{"compound": "AlGa3InAs2Sb3", "space_group": "Cm, No. 8", "system": "at a pressure of 1.5 GPa", "method": "WC", "computed band-gap energy [eV]": 0.21}
{"compound": "YAcNa2S4", "space_group": "P2/m, No. 10", "method": "DD-RSH-CAM", "computed band-gap energy [eV]": 4.13}
{"compound": "GeSbTe3", "space_group": "P2_1/m, No. 11", "system": "at a pressure of 1 GPa", "method": "DFT (LDA)", "computed band-gap energy [eV]": 0.00}
{"compound": "8H-SiC", "system": "uniaxially strained by +3% along [1-100]", "method": "hybrid DFT (HSE06)", "computed band-gap energy [eV]": 2.49, "observed": "unstrained SiC (8H, P63mc): band gap = 2.86 eV (indirect, exciton gap)"}
{"compound": "SnCd2S2Te", "space_group": "P3m1, No. 156", "method": "hybrid DFT (HSE06)", "computed band-gap energy [eV]": 1.05}
{"compound": "ZrRuCu2", "space_group": "P4/mmm", "method": "DFT (PBEsol)", "computed band-gap energy [eV]": 0.00}
{"compound": "Pd3Fe2Mn", "space_group": "P4/mmm, No. 123", "method": "LDA (VWN)", "remark": "not the ground state", "computed band-gap energy [eV]": 0.00}
{"compound": "HgGeS", "space_group": "P3m1, No. 156", "system": "(0001) biaxial strain, ε = -1.2%", "method": "hybrid DFT (HSE06)", "computed band-gap energy [eV]": 0.85}